First-principles data

Q: What does DFT (r2SCAN) give for Dy2Rh3Si5 [Ibam]?
A: The interband ε2 (0.5 eV) is 74, the interband ε2 (0.75 eV) is 40, the interband ε2 (1 eV) is 27, the interband ε2 (1.25 eV) is 22, the interband ε2 (1.5 eV) is 18 and the interband ε2 (2 eV) is 13.

Task: estimate the r2SCAN+rVV10 result for BiAs [Fm-3m].
Answer: interband ε2 (3 eV) 2.4 and interband ε2 (5 eV) 0.51

Task: estimate the DFT (r2SCAN) result for Ca3Pd4Sn4 [I-43m].
Answer: interband ε2 (3 eV) 8.7 and interband ε2 (5 eV) 5.3

Q: What does DFT (r2SCAN) give for Ga<sub>7</sub>Au<sub>3</sub>Yb [R-3c]?
A: The interband ε2 (0.5 eV) is 89, the interband ε2 (0.75 eV) is 52, the interband ε2 (1 eV) is 45, the interband ε2 (1.25 eV) is 45, the interband ε2 (1.5 eV) is 44 and the interband ε2 (2 eV) is 34.